DFT results

According to rVV10, VMnS₄ (P1̄) (remark: doubtful) has an average volume per atom of 18 A^3/atom.
According to r2SCAN, CaAu5Ga (I-4m2) has an average volume per atom of 19 A^3/atom.